ZrV$_{2}$Al$_{4}$ (space group I4/mmm, No. 139); r2SCAN meta-GGA; bulk modulus K 122 GPa
V$_{3}$AsO (space group Cmcm, No. 63), (110) slab; r2SCAN meta-GGA; surface energy per unit area 1.2 J/m2
Hf3C2Sb (space group P63/mmc); r2SCAN meta-GGA; magnetization M 0.0 μB per atom
LaRh$_{3}$ (space group P6$_{3}$/mmc, No. 194); r2SCAN meta-GGA; mass density 10.28 g cm⁻³; energy relative to the most stable decomposition products -5 meV atom⁻¹; atomisation energy per atom 5.60 eV atom⁻¹; DOS(E$_{F}$) 0.86 per eV per atom
DyAg₅Al₇ (space group #44); r2SCAN meta-GGA (remark: 4f moments left out); magnetization M 0.0 μB per atom
LuAP (LuAP); HSE06 hybrid DFT; calculated band-gap energy 7.8 eV
WAl (space group Fd$\bar{3}$m, No. 227), (110) slab; r2SCAN meta-GGA; workfunction 4.7 eV
copper cadmium germanium sulfide (Cu$_{2}$CdGeS$_{4}$) (space group Pc, No. 7); r2SCAN meta-GGA; high-frequency dielectric constant ε$_{∞}$ (r2SCAN) 8.07
Cs$_{2}$Ag$_{2}$ZrTe$_{4}$ (space group C222, No. 21), (010) slab; r2SCAN+D3; IE (semilocal DFT) 2.46 eV; semilocal electron affinity χ = E$_{vac}$ − E$_{C}$ 0.82 eV
La$_{2}$Te$_{4}$O$_{11}$ (space group C2/c, No. 15); DD-r2SCANH with spin-orbit coupling; calculated band-gap energy 5.6 eV
Ta$_{6}$Nb (space group R$\bar{3}$, No. 148); r2SCAN meta-GGA; V/N 18 Å3/atom
NaH$_{8}$BC$_{4}$O$_{4}$ (space group C2/c, No. 15); r2SCAN+rVV10; energy of the self-trapped hole level above the valence band maximum 1.40 eV; E$_{ST}$ (hole) 0.30 eV
La$_{2}$Al$_{2}$Sn (space group Cmcm, No. 63), (010) slab; r2SCAN meta-GGA; workfunction 2.1 eV
indium gallium zinc oxide (ZnInGaO$_{4}$) (space group R3m, No. 160), Al interstitial; the study of a defect in DD-RSH-CAM (with r2SCAN's lattice and size correction); distance of the deepest charge transition level from the closer band edge, calculated with DD-RSH-CAM 0.38 eV
AgCd2GaS4 (space group Pmn21), (010) surface; r2SCAN+rVV10; IE (semilocal DFT) 6.23 eV; semilocal electron affinity χ = E$_{vac}$ − E$_{C}$ 4.60 eV
sodium tetratellurite (Na$_{2}$Te$_{4}$O$_{9}$) (space group P$\bar{1}$, No. 2); HSE06 hybrid DFT; calculated smallest valence-to-conduction band separation at the same k-point 4.53 eV; calculated energy gap including spin-orbit interaction 4.38 eV; mass density 4.77 g cm⁻³; energy relative to the most stable decomposition products -10 meV atom⁻¹